DFT results

Within DFT-r2SCAN, CuFeCl₄ (space group P-42c) is found to have a max. atomic moment of 3.71 μ_B, a volume magnetization μ0M of 0.00 T and an energy advantage of parallel spin alignment over the best alternative arrangement of -1 meV per magnetic atom. Within DFT-PBE, EuY2Te4 (space group R-3m) is found to have a max. atomic moment of 6.85 μ_B, a volume magnetization μ0M of 0.32 T and an energy advantage of parallel spin alignment over the best alternative arrangement of 0.0 meV per magnetic atom. Within DFT-r2SCAN, NiMnS₂ (space group Pmc2₁) is found to have a max. atomic moment of 4.03 μ_B, a volume magnetization μ0M of 0.46 T, an absolute spin polarisation at the Fermi level of 100 % and an energy advantage of parallel spin alignment over the best alternative arrangement of 39 meV per magnetic atom. Within DFT-r2SCAN, Mo₆Co₁₆Si₇ (space group Fm-3m) (remark: the magnetic order is undecided) is found to have a max. atomic moment of 1.11 μ_B, a volume magnetization μ0M of 0.59 T and an absolute spin polarisation at the Fermi level of 1 %. Within DFT-r2SCAN, UAu2Bi7 (space group P-3m1) is found to have a max. atomic moment of 2.55 μ_B, a volume magnetization μ0M of 0.00 T, an absolute spin polarisation at the Fermi level of 0.0 % and an energy advantage of parallel spin alignment over the best alternative arrangement of -6 meV per magnetic atom. Within DFT-r2SCAN, FeNiAl₂ (space group Fm-3m) is found to have a max. atomic moment of 1.50 μ_B, a volume magnetization μ0M of 0.00 T, an absolute spin polarisation at the Fermi level of 0.0 % and an energy advantage of parallel spin alignment over the best alternative arrangement of -107.1 meV per magnetic atom. FrFe₂F₇ (space group P4/mmm) was studied in r²SCAN+U, where its max. atomic moment equals 4.03 μ_B, its volume magnetization μ0M equals 0.00 T and its energy advantage of parallel spin alignment over the best alternative arrangement equals -132 meV per magnetic atom. Y₂MnMoO₆ (space group P2₁/c) was studied in r²SCAN+U, where its max. atomic moment equals 4.18 μ_B, its volume magnetization μ0M equals 0.29 T and its energy advantage of parallel spin alignment over the best alternative arrangement equals -20.3 meV per magnetic atom. YMnGa (space group Amm2) was studied in DFT-r2SCAN (remark: the magnetic order is undecided), where its max. atomic moment equals 4.03 μ_B, its volume magnetization μ0M equals 0.00 T, its absolute spin polarisation at the Fermi level equals 0.0 % and its energy advantage of parallel spin alignment over the best alternative arrangement equals -161 meV per magnetic atom. MnV₂O₆ (space group P4₂/mnm) was studied in DFT-r2SCAN, where its max. atomic moment equals 2.72 μ_B, its volume magnetization μ0M equals 0.67 T, its absolute spin polarisation at the Fermi level equals 100 % and its energy advantage of parallel spin alignment over the best alternative arrangement equals 7 meV per magnetic atom. Within DFT-r2SCAN, CuMnTe2 (space group I-42d) is found to have a max. atomic moment of 4.19 μ_B, a volume magnetization μ0M of 0.42 T, an absolute spin polarisation at the Fermi level of 100 % and an energy advantage of parallel spin alignment over the best alternative arrangement of 74 meV per magnetic atom. Within DFT-r2SCAN, Ba₂Fe₂Al₂H₁₃ (space group P-6) is found to have a max. atomic moment of 0.21 μ_B, a volume magnetization μ0M of 0.00 T, an absolute spin polarisation at the Fermi level of 0.0 % and an energy advantage of parallel spin alignment over the best alternative arrangement of -4.4 meV per magnetic atom.